formula  space group  method  E$_{form}$ [eV atom⁻¹]
tetragonal NiTaGe  No. 129  RPA@r2SCAN  -0.39
monoclinic Co$_{3}$Cr$_{2}$Mn  No. 12  MACE-MPA-0 (machine-learned potential)  0.02
SrAl2As2  R-3m  RPA@r2SCAN  -0.84
Ba3Sb2Si2  Immm  PET-OMat-S (machine-learned potential)  -0.56